[DFT (r2SCAN)] MoFe2B4(001) surface (Immm, orthorhombic), outermost layer Fe, subsurface B: m_loc of the uppermost Fe sites = 2.28 Bohr magnetons
[r²SCAN with HSE06 band edges] MgZn7Se8 (F-43m, cubic), Se monovacancy (V_Se), site 16e at 0.63 0.63 0.63 (remark: further charges may be stable): zero-phonon line energy E_ZPL for capture of an electron by the defect with charge +1 = 1.37 eV, reorganization energy for electron capture by the q = +1 defect = 1.19 eV, mean phonon energy ħω for electron capture at q = +1 = 9 meV, lower bound on the electron–phonon coupling strength (Huang–Rhys S) for electron capture at defect charge +1 = 126.5, classical barrier for electron capture by multiphonon emission at a center of charge +1 = 0.01 eV
[hybrid DFT (HSE06)] quartz (silicon dioxide) (P3_221, trigonal), C–Na defect pair (C_O–Na_i): binding energy (energy released on pairing) for C_O′ + Na_i^• → (C_O–Na_i)^× = 1.54 eV, binding energy (energy released on pairing) for C_O′′ + Na_i^• → (C_O–Na_i)′ = 2.88 eV
[DFT (r2SCAN)] calcium-ferrite-type CaGa2O4(101) surface (Pnma, orthorhombic), outermost layer O (out of GaO), subsurface O, Ga (out of GaO) and Ca: E − E_VBM of occupied surface states = 1.13 eV, empty surface state depth below E_C = 0.49 eV, mean of the two principal surface stresses (tension positive) = 1.3 N/m